First-principles data

According to r2SCAN, interstitial H in amorphous In2O3 (in cells of 150 atoms) (charge state q = -1, hydroxyl with r(O–In) = 2.18, 2.23, 2.24 Å and r(H···O) = 1.62 Å to the next O) (remark: a learned potential made the glass; this method's wavenumbers just missed their lab check) has an ω(O-H), harmonic stretch of 3289 cm-1, an O–H bond distance of 0.984 Å and a Bader charge on H of 0.58 e. According to r2SCAN, a-In-Si-O (In:Si = 14:1) containing an H_i defect (charge state q = -1, hydroxyl with r(O–In) = 2.23, 2.23, 2.31 Å and r(H···O) = 2.0 Å to the next O) (remark: a learned potential made the glass; this method's wavenumbers just missed their lab check) has an ω(O-H), harmonic stretch of 3415 cm-1, an O–H bond distance of 0.982 Å and a Bader charge on H of 0.59 e. At the r2SCAN level, a-In-W-O (In:W = 14:1) containing an H_i defect (charge state -1, H forms a hydroxyl on an O with two In neighbours (2.12, 2.26 Å), nearest other O 1.89 Å from H) (remark: a learned potential made the glass; this method's wavenumbers just missed their lab check) shows an ω(O-H), harmonic stretch of 3588 cm-1, an O–H bond distance of 0.973 Å and a Bader charge on H of 0.58 e. At the r2SCAN level, interstitial H in amorphous In-Al-Zn oxide (In:Al:Zn = 3:1:2) (charge +1, as a hydroxyl whose O is bonded to Zn at 1.98 Å, In at 2.19 Å, In at 2.42 Å, with the next O 1.65 Å from H) (remark: a learned potential made the glass; this method's wavenumbers just missed their lab check) shows an ω(O-H), harmonic stretch of 3124 cm-1, an O–H bond distance of 0.993 Å and a Bader charge on H of 0.61 e. At the r2SCAN level, interstitial H in amorphous In-Ga-Sn-Zn oxide (In:Ga:Sn:Zn = 2:1:1:2) (charge -1, as a hydroxyl whose O is bonded to In at 2.25 Å, Ga at 2.26 Å, Zn at 2.27 Å, with the next O 2.3 Å from H) (remark: a learned potential made the glass; this method's wavenumbers just missed their lab check) shows an ω(O-H), harmonic stretch of 3608 cm-1, an O–H bond distance of 0.972 Å and a Bader charge on H of 0.57 e. At the r2SCAN level, a-In-Mg-O (In:Mg = 5:1) containing an H_i defect (q = +1, hydroxyl, d(O–Mg) = 1.99, 2.24 Å, d(O–In) = 2.22 Å, d(H···O) = 2.24 Å to the next O) (remark: a learned potential made the glass; this method's wavenumbers just missed their lab check) shows an ω(O-H), harmonic stretch of 3581 cm-1, an O–H bond distance of 0.976 Å and a Bader charge on H of 0.59 e.